Simulation summary

## CaMg2Ni9 (space group R-3m)
r²SCAN results
electron occupation of the 3d subshell per nickel atom: 8.9
Ni 3d-band center vs. E_F (occupied states): -1.92 eV

## KNiVO4·H2O (space group Pmn21)
r2SCAN+U results
effective mass of electrons: 18.00 mₑ

## Mo5Pt3 (space group Cmmm)
r²SCAN results
theoretical energy band gap: 0.00 eV

## Hf2AlSi2 (space group Immm)
r²SCAN results
E_f: -0.67 eV/atom